Au2Bi (Fd-3m)
functional: r2SCAN+rVV10
formation energy: 0.01 eV/atom

HoAu3 (Pmmn, #59)
functional: r²SCAN
formation energy: -0.79 eV/atom